Simulation summary

AlIr [Pm-3m], Br at a vacancy trap on the Al sublattice | PBEsol on rescaled r2SCAN geometries (remark: not checked against measurements; the real crystal is probably full of vacancies, unlike this ideal one; the small cell strains the interstitial, raising its energy) | log10 of the vacancies per host atom needed to trap half of the Br (100 °C) -76.9 | log10 of the vacancies per host atom needed to trap half of the Br (400 °C) -42.5 | log10 of the vacancies per host atom needed to trap half of the Br (800 °C) -26.5
Ti5Si3 [P63/mcm], Br trapped at a vacancy of Si | r2SCAN (remark: not checked against measurements) | log10 of the vacancies per host atom needed to trap half of the Br (100 °C) -28.3 | log10 of the vacancies per host atom needed to trap half of the Br (400 °C) -16.2 | log10 of the vacancies per host atom needed to trap half of the Br (800 °C) -10.6
TaN [P-62m], Br trapped at a vacancy of N | PBEsol on rescaled r2SCAN geometries (remark: not checked against measurements; the small cell strains the interstitial, raising its energy) | log10 of the vacancies per host atom needed to trap half of the Br (100 °C) -46.7 | log10 of the vacancies per host atom needed to trap half of the Br (400 °C) -25.9 | log10 of the vacancies per host atom needed to trap half of the Br (800 °C) -16.2
Al [Fm-3m], Br trapped at a vacancy | r2SCAN (remark: not checked against measurements; the small cell strains the interstitial, raising its energy) | log10 of the vacancies per host atom needed to trap half of the Br (100 °C) -47.3 | log10 of the vacancies per host atom needed to trap half of the Br (400 °C) -26.6 | log10 of the vacancies per host atom needed to trap half of the Br (800 °C) -17.0
CoSi [P2_13], Br at a vacancy trap on the Si sublattice | RPBE on rescaled r2SCAN geometries (remark: not checked against measurements; the small cell strains the interstitial, raising its energy) | log10 of the vacancies per host atom needed to trap half of the Br (100 °C) -100.0 | log10 of the vacancies per host atom needed to trap half of the Br (400 °C) -55.5 | log10 of the vacancies per host atom needed to trap half of the Br (800 °C) -34.8